{"compound": "Cl diffusion along the Σ17 (530)[001] symmetric tilt grain boundary in bcc Mo", "method": "RPBE", "remark": "the same calculation in r2SCAN missed its lab check", "Cl–V pair migration energy along [001] (Mo sites) [eV]": 1.57, "Cl–V pair migration energy along [3-50] (Mo sites) [eV]": 1.57, "Cl interstitial(cy) migration barrier along [001] [eV]": 1.23, "Cl interstitial(cy) migration barrier along [3-50] [eV]": 2.14}